First-principles data

Compound  Space group  System  Functional  Theoretical band-gap energy [eV]
KMg4As3  R-3m  on the lattice of KMg4Sb3  DD-r²SCANH  1.28